Crystal & Space group & Method & Principal EFG component V$_{zz}$ at the Ag site [×10²¹ V/m²] & Silver electric field gradient (EFG) asymmetry parameter \\
\hline
BaCaPdAg & R3m & r²SCAN & 2.79 & 0.00 \\